formula, symmetry, functional, remark, enthalpy of formation [eV atom⁻¹]
Cd₂MgSe₃, P3m1, LDA, doubtful: it includes the strain energy of another functional's geometry, -0.76
MoSc₃, Immm, HSE06, -, 0.18
Nb₅Ta, C2/m, PET-OMAD-S (machine-learned potential), -, 0.00
BIn₃P₄, Pmm2, WC, doubtful: it includes the strain energy of another functional's geometry, -0.08
NPdZr₂, R3m, r²SCAN, -, -1.17
Hg₃Se₅TeZn₃, P3m1, r²SCAN, -, -0.47
MoSiV₂, P4₂/mmc, r²SCAN, -, -0.49
AgCu₂Ru, P3m1, MS2, doubtful: it includes the strain energy of another functional's geometry, 0.29
AgK₄RbSb₂, R3̄m, PBEsol, -, -0.39
As₂CaSr₂, P3̄m1, r²SCAN, -, -1.30
Hg4SSeTe2, Amm2, LDA, -, -0.15
CdI₄V, C2/m, HSE06+D3(BJ), -, -1.18